* MnGeO2 (space group Cmc21), +2% biaxial strain in the (010) plane: r2SCAN+rVV10 longest distance from Ge to its first shell of neighbours 1.917 Å, strain normal to the (010) plane -2.059 %
* Ti2Pd3NiGe3 (space group Amm2), +1.5% biaxial strain in the (001) plane: r2SCAN longest distance from Ge to its first shell of neighbours 2.855 Å, strain normal to the (001) plane -1.421 %
* yttrium platinum aluminum germanide YPtAlGe (space group Cmcm), under biaxial strain of -3% in the (001) plane: r2SCAN longest distance from Ge to its first shell of neighbours 2.479 Å
* hafnium nickel germanide HfNiGe$_2$ (space group Pmn2$_1$): r2SCAN longest distance from Ge to its first shell of neighbours 3.057 Å
* calcium metagermanate wollastonite (space group P$\bar{1}$), under biaxial strain of +2.4% in the (001) plane: r2SCAN longest distance from Ge to its first shell of neighbours 1.809 Å, strain normal to the (001) plane -1.820 %
* Ge3Si2C (space group Cm), at 3 GPa: r2SCAN longest distance from Ge to its first shell of neighbours 2.419 Å, change in volume -2.689 %
* MgGeO3 (space group P21/m), +3% uniaxial strain along [010]: HSE06+D3 longest distance from Ge to its first shell of neighbours 1.792 Å, mean transverse strain -0.470 %
* Sr2Ca2SiGe (space group Imma), +1.5% biaxial strain in the (001) plane: HSE06 longest distance from Ge to its first shell of neighbours 3.128 Å, strain normal to the (001) plane -1.278 %
* TiSi2-type titanium digermanide, +3% [100] uniaxial strain: r2SCAN longest distance from Ge to its first shell of neighbours 2.985 Å, mean transverse strain -0.383 %
* Si$_2$GeC$_3$ (space group Cm), under biaxial strain of +1.6% in the (100) plane: r2SCAN longest distance from Ge to its first shell of neighbours 1.990 Å, strain normal to the (100) plane -0.286 %
* gold germanide AuGe$_4$ (space group Ccce), under biaxial strain of -1.2% in the (010) plane: r2SCAN longest distance from Ge to its first shell of neighbours 2.715 Å
* Ag$_2$Sn$_2$SiGeSe$_8$ (space group C2), under biaxial strain of -2% in the (010) plane: r2SCAN longest distance from Ge to its first shell of neighbours 2.375 Å, strain normal to the (010) plane 2.863 %
* GeH3Cl (space group Cmc21), at 2 GPa: HSE06+D3 longest distance from Ge to its first shell of neighbours 1.509 Å, change in volume -16.90 %
* ZrNb$_2$Ti$_3$Ge$_2$Si (space group Amm2), under biaxial strain of +2.4% in the (010) plane: r2SCAN longest distance from Ge to its first shell of neighbours 2.828 Å, strain normal to the (010) plane -1.624 %
* NiGe (space group C2/m), +0.5% biaxial strain in the (001) plane: r2SCAN longest distance from Ge to its first shell of neighbours 2.501 Å, strain normal to the (001) plane -0.413 %
* PtNiGe2 (space group Pm), +1.2% biaxial strain in the (100) plane: r2SCAN longest distance from Ge to its first shell of neighbours 2.983 Å, strain normal to the (100) plane -1.293 %
* In$_4$PbGe$_3$Te$_4$ (space group Pm), under biaxial strain of +2.25% in the (001) plane: r2SCAN+D3(BJ) longest distance from Ge to its first shell of neighbours 2.785 Å, strain normal to the (001) plane -1.442 %
* lanthanum cerium iron germanide LaCe$_2$Fe$_3$Ge$_9$ (space group Fmm2), under biaxial strain of +0.5% in the (001) plane: r2SCAN longest distance from Ge to its first shell of neighbours 2.341 Å, strain normal to the (001) plane -0.391 %
* Si$_7$GeSn$_6$ (space group Imm2): r2SCAN longest distance from Ge to its first shell of neighbours 2.619 Å
* Ge$_7$C (space group Pmm2), under biaxial strain of +3% in the (010) plane: r2SCAN longest distance from Ge to its first shell of neighbours 2.528 Å, strain normal to the (010) plane -1.049 %
* SnSi$_6$C$_3$Ge$_4$ (space group Cm), -0.75% [100] uniaxial strain: PBEsol longest distance from Ge to its first shell of neighbours 2.754 Å
* barium gallium germanide Ba$_3$Ga$_2$Ge$_2$ (space group Immm), under biaxial strain of -1.2% in the (001) plane: r2SCAN longest distance from Ge to its first shell of neighbours 2.568 Å, strain normal to the (001) plane 0.803 %
* lanthanum rhodium germanide La$_3$Rh$_4$Ge$_4$ (space group Immm), under biaxial strain of -3% in the (001) plane: r2SCAN longest distance from Ge to its first shell of neighbours 2.530 Å, strain normal to the (001) plane 3.124 %
* SnGe11 (space group C222), -1.5% biaxial strain in the (010) plane: r2SCAN longest distance from Ge to its first shell of neighbours 2.584 Å, strain normal to the (010) plane 1.063 %